First-principles data

Compound & Symmetry & Functional & Enthalpy of mixing ΔH_mix from the C2/m end members MgV2O2F8 and MgNb2O2F8 [meV per atom] \\
\hline
MgNbVO2F8 & Cm, no. 8 & LDA+U & 1.034 \\